Computed values

gas-phase reaction NI3 → NI2 + I by a collision-limit estimate on r2SCAN-D4//PBE0-D3(BJ) (remark: not checked against measurements) -> log₁₀ of the upper-bound high-pressure-limit rate coefficient in s⁻¹ at 200 °C 8.7, log₁₀ of the upper-bound high-pressure-limit rate coefficient in s⁻¹ at 300 °C 10.1, log₁₀ of the upper-bound high-pressure-limit rate coefficient in s⁻¹ at 400 °C 11.1
the gas-phase reaction Ir(Me-amd)(cod) → Ir(Me-amd) + cod, Me-amd: N,N'-dimethylacetamidinato, cod: 1,5-cyclooctadiene by a collision-limit estimate on CCSD(T)//PBE0-D3(BJ) (remark: not checked against measurements) -> log₁₀ of the upper-bound high-pressure-limit rate coefficient in s⁻¹ at 200 °C -32.7, log₁₀ of the upper-bound high-pressure-limit rate coefficient in s⁻¹ at 300 °C -23.3, log₁₀ of the upper-bound high-pressure-limit rate coefficient in s⁻¹ at 400 °C -16.7
gas-phase reaction Hf(NHtBu)(NMe2)3 → Hf(NMe2)3 + NHtBu by a collision-limit estimate on r2SCAN-D4//PBE0-D3(BJ) (remark: not checked against measurements) -> log₁₀ of the upper-bound high-pressure-limit rate coefficient in s⁻¹ at 200 °C -23.9, log₁₀ of the upper-bound high-pressure-limit rate coefficient in s⁻¹ at 300 °C -16.2, log₁₀ of the upper-bound high-pressure-limit rate coefficient in s⁻¹ at 400 °C -10.8
the gas-phase reaction Mn2(CO)10 → 2 Mn(CO)5 by a collision-limit estimate on ωB97M(2)//PBE0-D3(BJ) (remark: not checked against measurements; far from the other functionals; the dimer is a loose pair) -> log₁₀ of the upper-bound high-pressure-limit rate coefficient in s⁻¹ at 200 °C -4.3, log₁₀ of the upper-bound high-pressure-limit rate coefficient in s⁻¹ at 300 °C 0.1, log₁₀ of the upper-bound high-pressure-limit rate coefficient in s⁻¹ at 400 °C 3.2
the gas-phase reaction AuCl(vtms) → AuCl + SiMe3(vinyl), vtms: vinyltrimethylsilane by a collision-limit estimate on CCSD(T)//PBE0-D3(BJ) (remark: not checked against measurements) -> log₁₀ of the upper-bound high-pressure-limit rate coefficient in s⁻¹ at 200 °C -5.1, log₁₀ of the upper-bound high-pressure-limit rate coefficient in s⁻¹ at 300 °C -1.0, log₁₀ of the upper-bound high-pressure-limit rate coefficient in s⁻¹ at 400 °C 1.9
the gas-phase reaction [HfPh4]2 → 2 HfPh4 by a collision-limit estimate on ωB97M-V//PBE0-D3(BJ) (remark: not checked against measurements) -> log₁₀ of the upper-bound high-pressure-limit rate coefficient in s⁻¹ at 200 °C 12.3
gas-phase reaction CH2Br2 → CH2Br + Br by a collision-limit estimate on CCSD(T)//PBE0-D3(BJ) (remark: not checked against measurements) -> log₁₀ of the upper-bound high-pressure-limit rate coefficient in s⁻¹ at 200 °C -12.5, log₁₀ of the upper-bound high-pressure-limit rate coefficient in s⁻¹ at 300 °C -7.3, log₁₀ of the upper-bound high-pressure-limit rate coefficient in s⁻¹ at 400 °C -3.7
gas-phase reaction SiH3(NsBu2) → SiH3 + NsBu2 by a collision-limit estimate on ωB97M-V//PBE0-D3(BJ) (remark: not checked against measurements) -> log₁₀ of the upper-bound high-pressure-limit rate coefficient in s⁻¹ at 200 °C -21.6, log₁₀ of the upper-bound high-pressure-limit rate coefficient in s⁻¹ at 300 °C -14.5, log₁₀ of the upper-bound high-pressure-limit rate coefficient in s⁻¹ at 400 °C -9.5